First-principles data

## OH-terminated m-HfO2(-111) (terminal OH: 2.3 nm⁻², bridging OH: 2.3 nm⁻²), surface Hf atom (bonded to 6 O, and to O of the adsorbate; 1.9 Å below the adsorbate-free surface's top heavy atom) beside reacted SOCl2 (split into ClOS (on Hf and O) and Cl (on Hf)), θ = 0.76 nm⁻²
r2SCAN ΔSCF on r2SCAN+rVV10 geometries results
remark: its lab check passed, but had no case like this; its calibration, in a metal, may not carry over; other products may be lower; less sure for a transition metal in a compound
Hf 4f7/2 BE (vs. E_vac of the adsorbate-free surface, one-point calibration to experiment): 21.48 eV